Calculated properties

formula & symmetry & method & computed electronic band gap [eV] \\
\hline
orthorhombic K$_2$LiInP$_2$ & Ibam & HSE & 2.07 \\